First-principles data

Sb1 Ti1 Zr1 (space group Pnma) was studied in r2SCAN meta-GGA, where its field gradient Vzz (Zr) equals -2.20 ×10²¹ V/m², its field gradient's asymmetry (Zr) equals 0.95, its quadrupole coupling size (Zr) equals 9.36 MHz, its highest NQR line (Zr) equals 2.50 MHz, its field gradient Vzz (Ti) equals -2.16 ×10²¹ V/m² and its field gradient's asymmetry (Ti) equals 0.40. Within r2SCAN meta-GGA, Au5 Ga4 Sr2 (space group Fmmm) is found to have a field gradient Vzz (Sr) of 2.94 ×10²¹ V/m², a field gradient's asymmetry (Sr) of 0.78, a quadrupole coupling size (Sr) of 21.7 MHz, a highest NQR line (Sr) of 3.43 MHz, a field gradient Vzz (Ga) of -6.46 ×10²¹ V/m² and a field gradient's asymmetry (Ga) of 0.81. Gd2 Li1 O6 Ru1 (space group P21/c) was studied in r2SCAN meta-GGA, where its field gradient Vzz (Li) equals -0.096 ×10²¹ V/m², its field gradient's asymmetry (Li) equals 0.51, its quadrupole coupling size (Li) equals 0.093 MHz, its highest NQR line (Li) equals 0.048 MHz, its field gradient Vzz (Gd) equals -13.8 ×10²¹ V/m² and its field gradient's asymmetry (Gd) equals 0.40. Within r2SCAN+U, Co1 F6 Sr1 Zn1 (space group P-31c) is found to have a field gradient Vzz (Sr) of -2.74 ×10²¹ V/m², a field gradient's asymmetry (Sr) of 0.00, a quadrupole coupling size (Sr) of 20.2 MHz, a highest NQR line (Sr) of 3.37 MHz, a field gradient Vzz (Zn) of 1.08 ×10²¹ V/m² and a field gradient's asymmetry (Zn) of 0.00. Within r2SCAN+rVV10, Al2 Br8 Ga1 Rb1 (space group R-3) is found to have a field gradient Vzz (Rb) of -1.20 ×10²¹ V/m², a field gradient's asymmetry (Rb) of 0.00, a quadrupole coupling size (Rb) of 3.86 MHz, a highest NQR line (Rb) of 1.93 MHz, a field gradient Vzz (Ga) of -0.161 ×10²¹ V/m² and a field gradient's asymmetry (Ga) of 0.00. Within r2SCAN meta-GGA, Cu6TiVSe8 (space group P-4m2) is found to have a field gradient Vzz (Ti) of -0.27 ×10²¹ V/m², a field gradient's asymmetry (Ti) of 0.00, a quadrupole coupling size (Ti) of 1.61 MHz, a highest NQR line (Ti) of 0.344 MHz, a field gradient Vzz (V) of 0.44 ×10²¹ V/m² and a field gradient's asymmetry (V) of 0.00. Cl8 Sn2 U1 (space group C2/m) was studied in r2SCAN+rVV10, where its field gradient Vzz (Sn) equals -10.3 ×10²¹ V/m² and its field gradient's asymmetry (Sn) equals 0.18. C8H16Au2N8Zn (space group C2/m) was studied in r2SCAN+rVV10, where its field gradient Vzz (Zn) equals 10.2 ×10²¹ V/m², its field gradient's asymmetry (Zn) equals 0.19, its quadrupole coupling size (Zn) equals 30.2 MHz and its highest NQR line (Zn) equals 8.99 MHz. Within r2SCAN+rVV10, Br1 I5 In6 (space group C2/m) is found to have a field gradient Vzz (Br) of -4.94 ×10²¹ V/m², a field gradient's asymmetry (Br) of 0.33, a quadrupole coupling size (Br) of 36.9 MHz and a highest NQR line (Br) of 18.8 MHz. Within r2SCAN meta-GGA, Ir2 La1 Sb1 Sn1 (space group P4/nmm) is found to have a field gradient Vzz (Sb) of -6.92 ×10²¹ V/m², a field gradient's asymmetry (Sb) of 0.00, a quadrupole coupling size (Sb) of 90.9 MHz and a highest NQR line (Sb) of 27.3 MHz. Within r2SCAN+rVV10, Cs2 I6 Mg1 Pb1 (space group Fm-3m) is found to have a field gradient Vzz (Cs) of 0.00 ×10²¹ V/m², a field gradient Vzz (Pb) of 0.00 ×10²¹ V/m², a field gradient Vzz (Mg) of 0.00 ×10²¹ V/m², a field gradient Vzz (I) of 30.9 ×10²¹ V/m², a field gradient's asymmetry (I) of 0.00 and a quadrupole coupling size (I) of 514 MHz. Within r2SCAN meta-GGA, LaAg4ZnAl2 (space group R-3m) is found to have a field gradient Vzz (La) of -0.72 ×10²¹ V/m², a field gradient's asymmetry (La) of 0.00, a quadrupole coupling size (La) of 3.60 MHz, a highest NQR line (La) of 0.771 MHz, a field gradient Vzz (Zn) of 0.67 ×10²¹ V/m² and a field gradient's asymmetry (Zn) of 0.00. Al2 N1 Zr3 (space group P4132) was studied in r2SCAN meta-GGA, where its field gradient Vzz (Zr) equals -9.16 ×10²¹ V/m², its field gradient's asymmetry (Zr) equals 0.88, its quadrupole coupling size (Zr) equals 39.0 MHz, its highest NQR line (Zr) equals 10.5 MHz, its field gradient Vzz (Al) equals -1.75 ×10²¹ V/m² and its field gradient's asymmetry (Al) equals 0.00. Within r2SCAN meta-GGA, Tl2Mg(SO4)2·6H2O (space group P21/c) is found to have a field gradient Vzz (S) of -0.73 ×10²¹ V/m², a field gradient's asymmetry (S) of 0.67, a quadrupole coupling size (S) of 1.23 MHz and a highest NQR line (S) of 0.660 MHz. Fe1 Na3 Se3 (space group P21/c) was studied in r2SCAN meta-GGA, where its field gradient Vzz (Fe) equals 2.75 ×10²¹ V/m² and its field gradient's asymmetry (Fe) equals 0.41. Within r2SCAN meta-GGA, Ca2AuZnSn2 (space group P-6m2) is found to have a field gradient Vzz (Ca) of 0.50 ×10²¹ V/m², a field gradient's asymmetry (Ca) of 0.00, a quadrupole coupling size (Ca) of 0.497 MHz, a highest NQR line (Ca) of 0.106 MHz, a field gradient Vzz (Zn) of 7.22 ×10²¹ V/m² and a field gradient's asymmetry (Zn) of 0.00.